Calculated properties

With PBE0-D3(BJ) on r2SCAN+rVV10 geometries, we obtain for the reaction Si-O + HBr → Si-Br + H-O of one molecule with one Si-O bond in amorphous SiO2 (OH/Si = 1/6, modeled as Si36O75H6) (mean over 3 typical bonds) (remark: the same calculation in r2SCAN+rVV10 missed its lab check on reaction energies; the glass is a bond-switching model; at some sites the attacked bond doesn't fully break) a reaction energy (from the free gas and the empty glass, negative if favourable) of 1.18 eV.

With RPBE//r2SCAN+rVV10, we obtain for the reaction SiH4 → SiH3* + H* (dissociative adsorption) on adsorbate-free Ti(0001) (1.19 nm² cell) (remark: not checked against measurements; its electronic state is in doubt; r2SCAN+rVV10's magnetism here may be an artefact) a reaction energy (from the separated reactants to the product, at the best site found) of -2.13 eV.

Calculations on the reaction Ta-O + CH3OH → Ta-OCH3 + H-O of one molecule with one Ta-O bond in amorphous-phase Ta2O5 (at one 1.84 Å bond picked as typical, with the attacked Ta bonded to 6 O, and the leaving O to 2 Ta at an angle of 145° to the bond) with rev-vdW-DF2 on r2SCAN+rVV10 geometries (remark: the same calculation in r2SCAN+rVV10 missed its lab check on reaction energies; a learned potential made the glass; other bonds change too; the search is unsure in glasses with a metal; the attacked bond doesn't fully break; includes a lasting rearrangement of the glass) yield a reaction energy (from the free gas and the empty glass, negative if favourable) of 1.05 eV.

Calculations on the reaction AlH(CH3)2* → AlH(CH3)* + CH3* on Al/Ir-terminated IrAl(110) precovered with 7.8 CH3 per nm² (1.02 nm² cell) with RPBE//rev-vdW-DF2 (remark: this method puts whole depositions too far uphill; an adsorbed state may be short-lived; the surface itself rearranges; the layer rearranges into a higher form than its reference, and a lower one may exist) yield a reaction energy (each species adsorbed separately) of 1.31 eV.

Calculations on CH3NC(CH3)NCH2_ads → CH3NC(CH3)N_ads + CH2_ads on ScSi(010) (Sc/Si-term., c < a < b) with r2SCAN+rVV10//rev-vdW-DF2 (remark: not checked against measurements) yield a reaction energy (each species adsorbed separately) of -0.09 eV.

With rev-vdW-DF2, we obtain for the reaction Al(CH3CH(CH2)CH3)2(Cp)* → Al(CH3CH(CH2)CH3)2* + (Cp)* on Al-terminated D023-ZrAl3(110) (remark: this method puts whole depositions too far uphill) a reaction energy (each species adsorbed separately) of -0.59 eV.

Calculations on the elementary step Al(CH3)2I* → Al(CH3)2* + I* on the Al/Cu-terminated η2-CuAl(001) surface, with cell axes ordered b < c < a with RPBE//rev-vdW-DF2 (remark: this method puts whole depositions too far uphill) yield a reaction energy (each species adsorbed separately) of 0.06 eV.

With optB88-vdW//rev-vdW-DF2, we obtain for the reaction (Cp)* → cyclo[CCHCHCHCH]* + H* on Ir(211) precovered with 5.5 O per nm² (1.09 nm² cell) (remark: not checked against measurements) a reaction energy (each species adsorbed separately) of 0.29 eV.

With RPBE//r2SCAN+rVV10, we obtain for the reaction N-H* + BCl3 → N-BCl2* + HCl (first ligand exchange) on NH-terminated TiN(111) with NH at every N site of the next layer (0.93 nm² cell) (remark: not checked against measurements) a reaction energy (from the separated reactants to the separated products) of -0.15 eV, a reaction energy (from the separated reactants to the adsorbed products, before desorption) of -0.19 eV and a desorption energy of the gaseous product of 0.03 eV.

Calculations on the reaction [CH3][N]1[SiH2]2[N]([CH3])[C]12[CH3]* → cyclo[C(CH3)(NCH3)N(CH3)SiH2]* on Ni/Si-terminated NiSi(010) (axes b < a < c) with optB88-vdW//rev-vdW-DF2 (remark: not checked against measurements; a bond is so stretched that an adsorbate may be little more than its pieces) yield a reaction energy (each species adsorbed separately) of 0.57 eV.

With rev-vdW-DF2, we obtain for the conversion of adsorbed CH3NC(CH3)O and adsorbed oxygen into adsorbed CH3C(O)NCH2 and adsorbed OH on Ni(111) (remark: not checked against measurements) a reaction energy (each species adsorbed separately) of 0.17 eV.

With optB88-vdW//rev-vdW-DF2, we obtain for the reaction (Cp)* → cyclo[CCHCHCHCH]* + H* on Si/Ti-terminated C54-TiSi2(131) (axes a < b < c) (remark: not checked against measurements) a reaction energy (each species adsorbed separately) of 0.15 eV.

With optB88-vdW//rev-vdW-DF2, we obtain for the reaction AlH(CH3)2* → Al(CH3)2* + H* on Al/Ni-terminated NiAl(110) precovered with 2.4 (Cp) per nm² (1.64 nm² cell) (remark: this method puts whole depositions too far uphill; the layer rearranges into a higher form than its reference, and a lower one may exist; the search may have missed a lower arrangement of the layer) a reaction energy (each species adsorbed separately) of 0.00 eV.

Calculations on the reaction O-Zr(C5H5)(NMe2)2* + OH → O-Zr(C5H5)(NMe2)(OH)* + NMe2 (ligand's substitution by a radical; following O-H* + ZrCp(NMe2)3 → O-Zr(C5H5)(NMe2)2* + HNMe2; the grafted Zr is bonded to two O of the surface) on hydroxylated monoclinic ZrO2(-111) surface with a bridging OH density of 4.5 nm⁻² (1.33 nm² cell) with HSE06-D3(BJ)//r2SCAN+rVV10 (remark: not checked against measurements) yield a reaction energy (from the separated reactants to the separated products) of -2.07 eV.

With rev-vdW-DF2, we obtain for CH3OH* → CH2OH* + H* on Ru(0001) precovered with 11.8 O/nm² (1.02 nm² cell) (remark: not checked against measurements) a reaction energy (each species adsorbed separately) of 0.65 eV.

Calculations on the reaction In-O + HBr → In-Br + H-O of one molecule with one In-O bond in amorphous-phase InGaZnO4 (at one 2.08 Å bond picked as typical, with the attacked In bonded to 6 O, and the leaving O to 2 Ga and 2 In at angles of 104°, 122° and 131° to the bond) with r2SCAN on r2SCAN+rVV10 geometries (remark: the same calculation in r2SCAN+rVV10 missed its lab check on reaction energies; a learned potential made the glass; other bonds change too; the search is unsure in glasses with a metal; the molecule falls apart with no barrier; the attacked bond doesn't fully break) yield a reaction energy (from the free gas and the empty glass, negative if favourable) of 1.93 eV.

With RPBE//rev-vdW-DF2, we obtain for the surface reaction H2O* + Br* → HBr* + OH* on the Si-terminated Mo5Si3(110) surface (remark: not checked against measurements) a reaction energy (each species adsorbed separately) of 0.85 eV.

Calculations on the elementary step SiH3SiH2* → SiH3* + SiH2* over the Si termination of Mo3Si(110) covered by an additional 14.8 Si atoms per nm² (1.35 nm² cell) with optB88-vdW//rev-vdW-DF2 (remark: not checked against measurements; the surface itself rearranges; an adsorbed state may be short-lived; the layer has a lower arrangement that the search missed) yield a reaction energy (each species adsorbed separately) of -0.76 eV.

Calculations on the reaction Ti-O + CH3OH → Ti-OCH3 + H-O of one molecule with one Ti-O bond in amorphous TiO2 (at one 1.97 Å bond picked as typical, with the attacked Ti bonded to 6 O, and the leaving O to 3 Ti at angles of 102° and 145° to the bond) with rev-vdW-DF2 on r2SCAN+rVV10 geometries (remark: the same calculation in r2SCAN+rVV10 missed its lab check on reaction energies; a learned potential made the glass; other bonds change too; the search is unsure in glasses with a metal; the attacked bond doesn't fully break) yield a reaction energy (from the free gas and the empty glass, negative if favourable) of 3.05 eV.

With r2SCAN+rVV10, we obtain for the etch step *AlF2 + *N + HF(g) + HF(g) → *AlF2-F + *N-H + HF(g), where F is shared with Al (HF splitting its H-F bond over AlF2 and N, with a second HF as the proton's relay) on AlN(0001), with three F for every four top Al atoms (1.00 nm² cell) (remark: not checked against measurements; other bonds change too; the polar slab has an unscreened field) a reaction energy (from the separated reactants to the separated products) of -1.56 eV.

Calculations on the reaction Ta-N + CH3OH → Ta-OCH3 + H-N of one molecule with one Ta-N bond in amorphous-phase Ta3N5 (lowest found in a search over such bonds) with r2SCAN on r2SCAN+rVV10 geometries (remark: the same calculation in r2SCAN+rVV10 missed its lab check on reaction energies; a learned potential made the glass; the search is unsure in glasses with a metal; the attacked bond doesn't fully break) yield a reaction energy (from the free gas and the empty glass, negative if favourable) of 0.54 eV.

With optB88-vdW//rev-vdW-DF2, we obtain for *MoN(PF3) → *MoN + *PF3 on β-Mo2N(001) (Mo/N-terminated) (remark: this method puts whole depositions too far uphill; a ligand is bound by another atom than usual) a reaction energy (each species adsorbed separately) of 0.11 eV.

Calculations on the reaction Hf(MeCp)2* → Hf(MeCp)* + (MeCp)* on Hf/N-terminated HfN(100) with optB88-vdW//rev-vdW-DF2 (remark: this method puts whole depositions too far uphill) yield a reaction energy (each species adsorbed separately) of 0.13 eV.

Calculations on the reaction Nb-O + HBr → Nb-Br + H-O of one molecule with one Nb-O bond in amorphous-phase Nb2O5 (at one 1.94 Å bond picked as typical, with the attacked Nb bonded to 7 O, and the leaving O to 2 Nb at an angle of 166° to the bond) with PBE0-D3(BJ) on r2SCAN+rVV10 geometries (remark: the same calculation in r2SCAN+rVV10 missed its lab check on reaction energies; a learned potential made the glass; other bonds change too; the search is unsure in glasses with a metal; the attacked bond doesn't fully break) yield a reaction energy (from the free gas and the empty glass, negative if favourable) of 0.11 eV.